Computed values

| Compound | System | Method | Remark | Thermochemical threshold E$_{th}$(0 K) [eV] |
|---|---|---|---|---|
| the gas-phase dissociative ionization e⁻ + Mn(MeCp)(CO) → Mn(MeCp) + CO⁺ + 2 e⁻ | - | r2SCAN-D4//ωB97X-D3(BJ) | not checked against measurements | 14.93 |
| electron-impact dissociative attachment of BFI gas forming BF and I⁻ | - | r2SCAN-D4//ωB97X-D3(BJ) | not checked against measurements | -1.26 |
| the gas-phase dissociative ionization e⁻ + RuCpMe(CO)2 → RuCp(CO)2 + CH3⁺ + 2 e⁻ | - | r2SCAN-D4//ωB97X-D3(BJ) | not checked against measurements | 12.32 |
| electron-impact dissociative attachment of CF$_{2}$ gas forming CF and F⁻ | - | CCSD(T)//ωB97X-D3(BJ) | not checked against measurements | 1.94 |
| the gas-phase dissociative electron attachment e⁻ + SiF2(OEt) → SiF2⁻ + OEt | - | r2SCAN-D4//ωB97X-D3(BJ) | not checked against measurements; a structure keeps a stray imaginary mode | 2.46 |
| the gas-phase dissociative ionization e⁻ + YCl2(OMe) → YCl(OMe) + Cl⁺ + 2 e⁻ | - | ωB97M-V//ωB97X-D3(BJ) | not checked against measurements | 18.35 |
| the gas-phase dissociative electron attachment e⁻ + TiHCl → TiCl + H⁻ | - | B2GP-PLYP-D3(BJ)//ωB97X-D3(BJ) | not checked against measurements | 2.24 |
| ionizing electron–C$_{2}$HF$_{5}$ collision in the gas phase that yields the CF$_{3}$ cation, a neutral CHF$_{2}$ fragment and 2 free electrons | parent molecule: pentafluoroethane | ωB97M-V//ωB97X-D3(BJ) | - | 13.04 |
| gas-phase ion-pair formation e⁻ + InEt(hmds) → InEt⁺ + hmds⁻ + e⁻ | hmds: bis(trimethylsilyl)amido | ωB97M-V//ωB97X-D3(BJ) | not checked against measurements | 6.48 |
| gas-phase dissociative ionization e⁻ + ZrMeCl → ZrCl + CH3⁺ + 2 e⁻ | - | B2GP-PLYP-D3(BJ)//ωB97X-D3(BJ) | not checked against measurements; a ground state's spin is unsure | 12.91 |
| the gas-phase dissociative ionization e⁻ + SnF2Cl → SnF2⁺ + Cl + 2 e⁻ | - | r2SCAN-D4//ωB97X-D3(BJ) | not checked against measurements | 12.66 |
| the gas-phase dissociative ionization e⁻ + RhH2F → RhHF + H⁺ + 2 e⁻ | - | PBE0-D3(BJ)//ωB97X-D3(BJ) | not checked against measurements; a species has a lower, rearranged form | 16.28 |
| dipolar dissociation (DD) channel e⁻ + SbOCl$_{2}$ → O⁻ + [SbCl$_{2}$]⁺ + e⁻ (gas phase) | - | CCSD(T)//ωB97X-D3(BJ) | not checked against measurements | 9.83 |
| ionizing electron–Fe(C$_{4}$H$_{6}$)(CO)$_{3}$ collision in the gas phase that yields the Fe(C$_{4}$H$_{6}$)(CO)$_{2}$ cation, a neutral CO fragment and 2 free electrons | ligand: butadiene | B2GP-PLYP-D3(BJ)//ωB97X-D3(BJ) | not checked against measurements; the double hybrid and the other functionals disagree; a ground state's spin is unsure | 9.82 |
| dissociative ionization of gas-phase CHF$_{2}$Cl by electron impact to give CHFCl⁺ + F + 2e⁻ | - | B2GP-PLYP-D3(BJ)//ωB97X-D3(BJ) | this method's mean absolute error is over its lab check's limit | 13.36 |
| electron-induced loss of a singly charged chlorine cation from gas-phase PCl$_{4}$ leaving neutral PCl$_{3}$ and 2 free electrons | - | PBE0-D3(BJ)//ωB97X-D3(BJ) | not checked against measurements | 14.10 |
| the gas-phase dissociative electron attachment e⁻ + Mo(CO)(PF3) → Mo(PF3)⁻ + CO | - | r2SCAN-D4//ωB97X-D3(BJ) | not checked against measurements; a ground state's spin is unsure | 1.22 |
| gas-phase dissociative electron attachment e⁻ + AlEt2Cl → AlEt2⁻ + Cl | - | ωB97M-V//ωB97X-D3(BJ) | not checked against measurements | 4.33 |
| ionizing electron–Mn(OH)(CO)$_{3}$ collision in the gas phase that yields the Mn(OH)(CO)$_{2}$ cation, a neutral CO fragment and 2 free electrons | - | B2GP-PLYP-D3(BJ)//ωB97X-D3(BJ) | not checked against measurements | 8.59 |
| gas-phase dissociative electron attachment e⁻ + AlMe2(NiPr2) → AlMe(NiPr2)⁻ + CH3 | - | PBE0-D3(BJ)//ωB97X-D3(BJ) | not checked against measurements | 2.53 |
| gas-phase dissociative ionization e⁻ + Sn(NMe2) → Sn + NMe2⁺ + 2 e⁻ | - | ωB97M-V//ωB97X-D3(BJ) | not checked against measurements; an atom's spin-orbit lowering may be too small; a ground state's spin is unsure; the ion is taken intact, though it has a lower isomer | 11.29 |
| gas-phase dissociative ionization e⁻ + Zn(CH2Ph)Cl → Zn(CH2Ph)⁺ + Cl + 2 e⁻ | - | PBE0-D3(BJ)//ωB97X-D3(BJ) | not checked against measurements | 11.16 |
| gas-phase ion-pair formation e⁻ + Ru(dmbd) → Ru⁻ + dmbd⁺ + e⁻ | dmbd: 2,3-dimethylbutadiene | PBE0-D3(BJ)//ωB97X-D3(BJ) | not checked against measurements; an atom's spin-orbit lowering may be too small | 9.82 |
| the gas-phase dissociative ionization e⁻ + FeF2(CO) → FeF(CO) + F⁺ + 2 e⁻ | - | CCSD(T)//ωB97X-D3(BJ) | not checked against measurements | 22.33 |